{"formula": "OH-terminated α-cristobalite SiO₂(101) bearing 4.9 single Si–OH groups per square nanometer", "case": "surface O atom (bonded to H and Si, and to Hf of the adsorbate; donating an H bond to Br; 0.3 Å below the adsorbate-free surface's top heavy atom) beside intact adsorbed HfBr4, adsorption density 0.61 nm⁻²", "xc": "r2SCAN+rVV10", "internuclear distance of the oxygen-hydrogen bond [Å]": 0.97, "internuclear distance of the oxygen-silicon bond [Å]": 1.67, "surface–adsorbate O–Hf bond length [Å]": 2.47, "H···Br distance as donor D in D–H···Br [Å]": 2.49}